KLiHgS<sub>2</sub> (I-4m2, No. 119) / r2SCAN+rVV10 / electron effective mass 0.22 m_e
CaAgSeCl (R-3m, No. 166) / r2SCAN+D3(BJ) / electron effective mass 0.38 m_e
In2B3N5 (I-4m2) / r2SCAN+D4 / electron effective mass 0.23 m_e
Zn<sub>3</sub>AsI<sub>3</sub> (Pm, No. 6) / PBEsol+U / electron effective mass 0.14 m_e
Cu<sub>2</sub>InAlO<sub>4</sub> (P2/m, No. 10) / mBJ / electron effective mass 0.64 m_e
GaB<sub>3</sub>N<sub>4</sub> (P-43m, No. 215) / mBEEF / electron effective mass 0.49 m_e
Rb<sub>2</sub>Ga<sub>2</sub>SeTe<sub>3</sub> (C2, No. 5) / r2SCAN+D3(BJ)+SOC / electron effective mass 0.35 m_e
Fr<sub>2</sub>K<sub>3</sub>Cl<sub>5</sub> (C2/m, No. 12) / DFT (PBEsol) / electron effective mass 0.40 m_e
In<sub>2</sub>Al<sub>3</sub>P<sub>2</sub>Sb<sub>3</sub> (R3m, No. 160) / r2SCAN meta-GGA (remark: doubtful: the gap is so narrow that the bands may be inverted) / electron effective mass 0.14 m_e
Zn<sub>2</sub>F<sub>3</sub>I (Cm, No. 8) / vdW-DF3-opt1 / electron effective mass 0.40 m_e
AgHg2ScSe4 (I-42m) / DFT (PBEsol) / electron effective mass 0.16 m_e
Ga<sub>2</sub>S<sub>2</sub>Te (Cc, No. 9) / r2SCAN+SOC / electron effective mass 0.31 m_e
LiAsN<sub>2</sub> (I-42d, No. 122) / DFT (PBEsol) / electron effective mass 0.41 m_e
Hf3SSe5 (R3) / r2SCAN+D3(BJ) / electron effective mass 0.51 m_e
LaCuO<sub>2</sub> (P6<sub>3</sub>/mmc, No. 194) / EV93 / electron effective mass 1.02 m_e
Cs<sub>2</sub>SnBrI<sub>3</sub> (Immm, No. 71) / DFT (PBEsol) / electron effective mass 0.13 m_e
CsBrF<sub>2</sub> (P6<sub>3</sub>/mmc, No. 194) / rMGGAC / electron effective mass 1.39 m_e
BiAsO<sub>4</sub> (Pbcn, No. 60) / PBEsol+U / electron effective mass 0.69 m_e
GaSc<sub>2</sub>In<sub>3</sub>N<sub>6</sub> (P3m1, No. 156) / r2SCAN+rVV10 / electron effective mass 0.19 m_e
K<sub>2</sub>HSI (P2<sub>1</sub>/m, No. 11) / DFT-LDA / electron effective mass 0.33 m_e
PbB<sub>2</sub>ZrS<sub>5</sub>O (P1, No. 1) / DFT-LDA / electron effective mass 0.46 m_e
Lu<sub>2</sub>CrO<sub>6</sub> (I-42m, No. 121) / rev-vdW-DF2+U / electron effective mass 1.56 m_e
NaK<sub>3</sub>ZrSe<sub>4</sub> (P-43m, No. 215) / mBJ / electron effective mass 4.19 m_e
Al<sub>2</sub>Te<sub>4</sub>Se (I4/m, No. 87) / DFT (PBEsol) / electron effective mass 0.38 m_e
CsKPdC<sub>2</sub> (P3m1, No. 156) / DFT-LDA / electron effective mass 0.50 m_e
Rb<sub>2</sub>K<sub>2</sub>AuICl<sub>2</sub> (P2/m, No. 10) / rev-vdW-DF2 (remark: doubtful) / electron effective mass 0.60 m_e
NbS2IBr (P-1) / HSE06+D3(BJ) / electron effective mass 0.97 m_e
Ca<sub>3</sub>Sc<sub>4</sub>O<sub>9</sub> (R-3, No. 148) / r2SCAN+rVV10 / electron effective mass 0.95 m_e
Na<sub>2</sub>SrOsO<sub>6</sub> (Fm-3m, No. 225) / r2SCAN meta-GGA / electron effective mass 0.80 m_e
MgHfSiO<sub>5</sub> (C2/c, No. 15) / r2SCAN+D3(BJ)-ATM / electron effective mass 0.48 m_e
YScLu<sub>4</sub>Ta<sub>2</sub>O<sub>14</sub> (C2/m, No. 12) / HSE06 hybrid DFT / electron effective mass 1.07 m_e
AuAgF6 (P312) / r2SCAN meta-GGA (remark: doubtful) / electron effective mass 1.32 m_e